Simulation summary

RPA, on RPBE's structures gives the (110) face of Ag2CaIn in Fm-3m, no. 225 (remark: relaxed again to a volume 9% larger than its try's) an OH adsorption energy (RPA) of -1.08 eV.
RPA, on RPBE's structures predicts that the (110) face of AlCu2Ti in Fm-3m, no. 225 (sites: 1) has an OH adsorption energy (RPA) of -1.32 eV.